{"formula": "chalcopyrite AlLiTe2", "xc": "a fit to the RPA's screening (on r²SCAN's bands)", "screening wave vector [Å⁻¹]": 1.11}
{"formula": "CMgN2", "sg": "R-3m", "xc": "a fit to the RPA's screening (on r²SCAN's bands)", "screening wave vector [Å⁻¹]": 1.40}
{"formula": "Ga2Te5", "sg": "I4/m", "xc": "a fit to the RPA's screening (on r²SCAN's bands)", "screening wave vector [Å⁻¹]": 1.16}
{"formula": "LaS3Sb", "sg": "Pnma", "xc": "a fit to the RPA's screening (on r²SCAN's bands)", "screening wave vector [Å⁻¹]": 1.25}